Computed values

We ran DFT-HSE06 on TaLuN2 (P63/mmc) (remark: doubtful) and found that its calculated energy band gap is 0.25 eV.